Simulation summary

At the LAK on r2SCAN geometries level, a Ga atom (bonded to 4 O at 1.83 to 1.94 Å) in a-InGaZnO$_{4}$ (low density, 5.53 g/cc) (melt-quench model no. 3, without defects) (remark: such values missed their lab check; a learned potential made the glass) shows a quadrupole coupling C_Q of ⁷¹Ga of 22.7 MHz.